{"compound": "ThPt12 (112) surface", "space_group": "I4/mmm", "method": "r2SCAN", "surface energy [J/m2]": 1.6}
{"compound": "Pt2Zn", "space_group": "P2/m", "method": "r2SCAN", "bulk modulus [GPa]": 221}